First-principles data

Crystal	Symmetry	Case	Method	Remark	Surface energy [J/m²]
CeSb	Fm-3m	(110) surface, 11.1 Å film	PBEsol	-	1.1
LaRhGe	C2/m	(001) surface, 20.7 Å film	PET-OMat-S (machine-learned potential)	-	0.6
CaGa3Al	I4mm, #107	(100) facet, 13.0 Å thick film	HSE06	doubtful: it includes the strain energy of another functional's geometry	0.7
HfPdCu	I4mm, #107	(110) facet, 14.3 Å thick film	PBEsol	-	1.8